DFT results

Q: What does DFT (LDA) give for perovskite (CaTiO3)_8 containing 4 substitutional Hf at Ti positions (one quasi-random cell, stress-free, space group P1, pseudocubic axes a ≤ b ≤ c) (remark: the same calculation in PBEsol on the r2SCAN+rVV10 structure missed its lab check)?
A: The optical permittivity along a is 5.11, the optical permittivity along b is 5.17 and the optical permittivity along c is 5.16.

Q: What does PBEsol on r2SCAN+rVV10 geometries give for rutile-phase TiO2 containing 1 In and 1 Sb in place of Ti atoms per 8 formula units (lowest arrangement found, stress-free, space group Cm, the ideal rutile cell's axes a ≤ b) (remark: this method missed its lab check)?
A: The optical permittivity along a is 6.24, the optical permittivity along b is 6.24 and the optical permittivity along c is 7.29.